## H/Si(111) with one H atop every surface Si atom, recoil ejection of H from the surface, single trajectory, 4.932 eV given to the H on top of the slab (1 H-Si bond to the surface), directed 50° off the outward normal along a random unobstructed azimuth, 1.15 nm² lateral cell, 0 K
r2SCAN molecular dynamics results
upward displacement of the H atom at 3.13 fs: 0.53 angstrom
upward displacement of the H atom at 8.26 fs: 1.00 angstrom
upward displacement of the H atom at 16.69 fs: 1.51 angstrom
upward displacement of the H atom at 27.03 fs: 2.02 angstrom
upward displacement of the H atom at 38.65 fs: 2.52 angstrom
upward displacement of the H atom at 50.87 fs: 3.02 angstrom

## OH-bearing amorphous InGaZnO4, rearranged, recoil ejection of H from the surface, individual trajectory of hydrogen recoiling perpendicularly outward from the very top of the slab, initial kinetic energy 6.049 eV, 1 H–O bond to the surface, 0 K, 1.16 nm² cell
r2SCAN molecular dynamics results
remark: a learned potential made the glass
upward displacement of the H atom at 1.67 fs: 0.53 angstrom
upward displacement of the H atom at 3.85 fs: 1.03 angstrom
upward displacement of the H atom at 7.53 fs: 1.52 angstrom
upward displacement of the H atom at 15.1 fs: 2.04 angstrom